Computed values

Crystal  Symmetry  System  Functional  Result
Al2AsSb  P-4m2  on the lattice of Ga2AsSb  DFT (PBE)  mean distance to the closest neighbouring atom 2.566 Å; average nearest-neighbor distance at the 4-coordinate Al site 2.597 Å
HfPtS4  P3m1  on the lattice of HfSnS4  r²SCAN+D3(BJ)  mean distance to the closest neighbouring atom 2.477 Å; average nearest-neighbor distance at the 6-coordinate Pt site 2.413 Å